Within HSE06 on r²SCAN geometries, a Ga atom (bonded to 4 O at 1.83 to 1.89 Å) (the higher in coupling of 2 such) in amorphous oxide of Ga and Zn in the atomic ratio 2:1 (undefected host, quenched structure no. 3) (remark: such values missed their lab check; a learned potential made the glass) is found to have a ⁷¹Ga C_Q of -10.7 MHz.
A Zn atom (bonded to 5 O; to 4 O without the defect; 3.26 Å from the defect) at interstitial H (charge -1; as H on metal; nearest metals In at 1.8 Å, In at 2.3 Å, Ga at 2.4 Å, Ga at 2.7 Å and Ga at 3.1 Å) in amorphous oxide with a metal composition of In:Ga:Zn = 1:3:2 was studied in LAK on r²SCAN geometries (remark: such values missed their lab check; a learned potential made the glass; usually not the lowest form at this charge; includes a lasting rearrangement of the glass), where its C_Q(⁶⁷Zn) equals 37.5 MHz.
a free-standing ZrO2 slab (parent phase: antipolar orthorhombic Pbca, orientation: (211), cation layers: 5) (hkl in the 10.1 × 5.3 × 5.1 Å cell setting, NH-for-O substitution at 4 per 91 Å² on each face) was studied in r²SCAN on r²SCAN+rVV10 geometries (remark: not checked against measurements), where its surface energy (mean of both faces, relative to the crystal and free NH3 and H2O at 0 K) equals 2.0 J/m2, its relative energy (references: monoclinic P21/c bulk, free NH3 and free H2O, 0 K) equals 614.3 meV per cation, its bulk energy of the parent phase with respect to monoclinic P21/c bulk equals 39.8 meV per cation and its energy per O-to-NH exchange on the clean film by reaction with NH3 and loss of H2O (products minus reactants) equals 1.105 eV.
Within r²SCAN+rVV10, the reaction In(CF3COO)3* → In vacancy + In(CF3COO)3(g) at a top In atom (originally bonded to 6 F) on (01-12)-oriented InF3 surface (surface unit cell of 1.17 nm²) (remark: not checked against measurements; a state may be metastable) is found to have an E_des(etch product) of 4.20 eV.
Within HSE06 ΔSCF on r²SCAN+rVV10 geometries, a Si atom (in C2H7O2Si; bonded to 2 O and C, and to O of the surface) of the adsorbed product of the step O-SiMe(OMe)2* + H2O → O-SiMe(OH)(OMe)* + MeOH (earlier: SiMe(OMe)3 binds at O-H and loses OMe as MeOH) on am-SiO2 with a surface OH concentration of 4.1 per nm² (θ = 0.69 nm⁻²) (remark: its lab check passed, but had no case like this; one small patch, and a learned potential made the glass; the surface is metastable, as it has a lower form; the product may have lower forms) is found to have a Si 2p3/2 BE (vs. E_vac of the adsorbate-free surface, one-point calibration to experiment) of 107.87 eV and an EB(Si 2p3/2) − EB(substrate Si 2p3/2) of -1.04 eV.
The reaction O-H* + Ta(NtBu)(NEt2)3 → O-Ta(NtBu)(NEt2)2* + HNEt2 (first ligand exchange) on amorphous HfO2 with 6.7 OH per nm² (1.19 nm² cell) was studied in ωB97M-V//r²SCAN+rVV10 (remark: not checked against measurements; one patch of a glass that a learned potential made; other bonds change too), where its reaction energy from separated reactants to separated products equals -1.81 eV, its reaction energy excluding product desorption (separated reactants to adsorbed products) equals -2.63 eV and its E_des (product) equals 0.82 eV.
Within r²SCAN on r²SCAN+rVV10 geometries, one CO2 molecule in amorphous TiSi2O6 (at one cell's lowest site, centred 3.13 Å from the nearest atom of the undisturbed glass, closest contact O to Ti 2.54 Å) (remark: not checked against measurements; a learned potential made the glass; for the intact gas, which may also react with the glass) is found to have a binding energy of the dissolved species in the host (free gas as zero, negative if bound) of -0.31 eV.
Within harmonic transition-state theory on optB88-vdW//rev-vdW-DF2, *HCOOH → *HCOO + *H on PF3*-precovered Mo(110), 3.6 PF3* nm⁻² (1.12 nm² surface supercell) (remark: the same calculation in rev-vdW-DF2 missed its lab check on clean surfaces' barriers; any barrier to entering the layer is left out) is found to have a log10(reaction probability per collision from the gas) at 300 °C, site blocking by the layer ignored of 0.0.
The complex formed by silicon incorporated on the aluminum sublattice and silicon incorporated on the aluminum sublattice (Si_{Al}–Si_{Al}) in theta-alumina (#12) (charge +1, spin 1/2, on the Al site with 4 O at a mean 1.77 Å and the Al site with 4 O at a mean 1.77 Å, about Cs symmetry, nucleus: O with 1 Si at 1.67 Å and 2 Al at 1.92 Å, 1.67 Å from the atom with the most spin, mean of 2 alike) was studied in PBEsol on HSE06 geometries (remark: this charge is never the stable one; the sign means little, as η is near 1), where its oxygen-17 quadrupole coupling constant (QCC) equals -3.68 MHz.
An O atom (of a hydroxyl; neighbours Zn at 1.96 Å (which has 4 O), Zn at 2.00 Å (5 O), In at 2.29 Å (6 O); H at 1.020 Å; 1.02 Å from the defect) at interstitial H (charge +1; as a hydroxyl; nearest metals Zn at 2.4 Å, Zn at 2.4 Å, Zn at 2.5 Å, In at 2.7 Å and Zn at 2.8 Å) in amorphous oxide with a metal composition of In:Ga:Zn = 1:1:2 was studied in HSE06 ΔSCF on r²SCAN geometries (remark: a learned potential made the glass; includes a lasting rearrangement of the glass; without the cell's charged background, about 0.2 eV higher per unit of positive charge), where its core-electron binding energy shift ΔCEBE of O 1s from the O mean in the defect-free film equals 0.77 eV.
Within r²SCAN+rVV10, a free-standing (001) slab of tetragonal (P42/nmc) Hf0.5Zr0.5O2 with 6 cation layers (indexed using lattice parameters 3.6, 3.6 and 5.2 Å, Hf planes alternating with Zr planes, 1 exchange(s) of type O → 2 Cl per 26 Å² on each of the two surfaces) (remark: not checked against measurements; it may have no barrier to the lower form; only metastable) is found to have a mean d(M–O_2c) at the surface of 1.88 Å and a mean Bader charge of 2-coordinate oxygen at the surface of -1.12 e.
w-ZnO with 4.17% S on the anion sublattice (no applied stress, Zn48O46S2 supercell, polarization reversed uniformly by way of the layered hexagonal phase) was studied in r2SCAN meta-GGA (remark: not checked against measurements), where its ΔEsw (switching barrier) equals 140.9 meV per formula unit, its end-point energy difference of the switching path (final minus initial) at fixed dopant arrangement equals 0.0 meV per formula unit and its ½ΔP on switching, c-axis component equals 83.7 μC/cm².
SiH2Cl2 adsorbed on zinc-blende ZnS(110), with one H2S for each top Zn, a third of them split into SH and H (coverage 0.82 per nm², intact) was studied in HSE06-D3//r²SCAN+rVV10 (remark: not checked against measurements), where its Ead (negative values indicate attraction to the surface) equals -0.53 eV.
A surface N atom (bonded to 4 Si; 1.9 Å below the adsorbate-free surface's top heavy atom) beside intact adsorbed acetic acid on bare β-Si3N4(10-10) (coverage 0.76 per nm²) was studied in PBEsol ΔSCF on r²SCAN+rVV10 geometries (remark: its lab check passed, but had no case like this; at best metastable, as a reacted form is lower; a bond of the surface opens), where its N 1s BE (vs. E_vac of the adsorbate-free surface, one-point calibration to experiment) equals 404.39 eV and its EB(N 1s) − EB(substrate N 1s) equals 0.73 eV.
Within rev-vdW-DF2, the reaction 3 Mo(C6H6)2(g) + SiHCl3(g) + H2(g) → Mo3Si(s) + 6 C6H6(g) + 3 HCl(g) (remark: this method missed its lab check, putting depositions too far uphill) is found to have a reaction energy (electronic) of -3.44 eV, a reaction Gibbs energy at 200 °C with all gaseous species at partial pressures of 1 bar of -6.39 eV, a reaction Gibbs energy at 300 °C with all gaseous species at partial pressures of 1 bar of -7.00 eV and a reaction Gibbs energy at 400 °C with all gaseous species at partial pressures of 1 bar of -7.61 eV.
Within r2SCAN meta-GGA, interstitial H in amorphous In-Mg oxide (In:Mg = 5:1) (mean over O sites bonded to 3 In + 1 Mg) (remark: a learned potential made the glass; not checked against measurements) is found to have an energy relative to the mean O site, charge state +1 of 0.05 eV.
Within rev-vdW-DF2, the band of the rock of CH3 bonded to C (the lower in wavenumber of 2 such; 2 modes per cell) at the reacting site after the step Si-H* + Hf(MeCp)2Me(OMe) → Si-Hf(MeCp)2(OMe)* + CH4 on hydrogen-terminated silicon (100)-(2×1) with one hydrogen atom at each end of every dimer (1.2 nm² supercell) (remark: not checked against measurements; the product may have lower forms) is found to have an infrared intensity I⊥ (per cell, field perpendicular to the surface plane) of 0.4 km/mol.
Within r²SCAN+rVV10, a surface Al atom (bonded to 3 N and F; 1.8 Å below the adsorbate-free surface's top heavy atom) beside intact adsorbed pyridine on AlN (0001) face with adsorbed fluorine (F/top-layer Al atomic ratio = 0.75) (θ = 1.00 nm⁻²) (remark: the slab has an unscreened polarization field; a bond of the surface opens) is found to have a distance from Al to its nearest bonded N neighbour of 1.86 Å, a maximum bond distance r_max(Al–N) of 1.92 Å and a bonded Al–F distance of 1.91 Å.
Within HSE06 on r²SCAN+rVV10 geometries, La-substituted polar orthorhombic HfO2 with La on 6.25% of cation sites and 1.56% of the O sites vacant to compensate it ((111) layer under equibiaxial strain of +2%, one Hf30La2O63 special quasi-random cell, domain-wall-free polarization reversal through the tetragonal phase) (remark: not checked against measurements; the tetragonal structure is distorted) is found to have a ΔEsw (switching barrier) of 55.0 meV per formula unit.
Within r²SCAN+rVV10, La-substituted polar orthorhombic ZrO2 with La on 6.25% of cation sites and 1.56% of the O sites vacant to compensate it (ε = -2% (biaxial), (111) film, Zr30La2O63 SQS supercell, uniform P reversal, oxygen moving across the cation planes via a Pbcm structure) is found to have a cell volume per cation at the saddle point of 33.30 Å3 and a calculated energy gap (at the transition state) of 3.7 eV.
An O atom (neighbours Zn at 1.88 Å (which has 4 O), Zn at 1.96 Å (4 O), Zn at 1.97 Å (4 O), Zn at 2.04 Å (3 O); 3.03 Å from the defect) at interstitial H (charge -1; as H on metal; nearest metals Zn at 1.6 Å, Ga at 2.1 Å, Ga at 2.4 Å, Zn at 3.0 Å and Zn at 3.1 Å) in amorphous Ga-Zn oxide (Ga:Zn = 1:1) was studied in LAK on r²SCAN geometries (remark: such values missed their lab check; a learned potential made the glass; usually not the lowest form at this charge), where its ¹⁷O QCC (C_Q) equals -1.75 MHz and its η (EFG) equals 0.53.
Within transition-state theory on r²SCAN+rVV10, one Pd atom adsorbed on the (0001) face of Ru whose fcc hollows are saturated with H (remark: this method missed its lab check on barriers) is found to have a single-path hopping rate in the most favorable direction at 25 °C of 2.8e+06 s⁻¹, a single-path hopping rate in the most favorable direction at 100 °C of 4e+07 s⁻¹, a single-path hopping rate in the most favorable direction at 250 °C of 8.3e+08 s⁻¹ and a single-path hopping rate in the most favorable direction at 400 °C of 4.4e+09 s⁻¹.
Within HSE06 hybrid DFT, the complex formed by sulfur incorporated on the nitrogen sublattice and calcium incorporated on the gallium sublattice (S_{N}–Ca_{Ga}) in wurtzite gallium nitride (#186) (charge +1, spin 1/2, about Cs symmetry, nucleus: Ga with 4 N at 1.93 to 1.95 Å, 4.64 Å from the atom with the most spin, mean of 2 alike) is found to have a ⁶⁹Ga quadrupole coupling constant of -5.19 MHz, a quadrupole asymmetry parameter of 0.53, a Voronoi spin population of the atom of 0.004 electrons, a p-orbital spin population in the atom's PAW sphere of 0.004 electrons and an atomic d spin population ρd (PAW sphere) of 0.002 electrons.
the reaction AlH2(Me-amd)* → AlH2* + Me-amd* on Al/Cu-terminated η2-CuAl(001) (axes b < c < a) (Me-amd: N,N'-dimethylacetamidinate) was studied in rev-vdW-DF2 (remark: this method puts whole depositions too far uphill), where its ΔE of reaction with adsorbates at infinite separation equals -0.11 eV.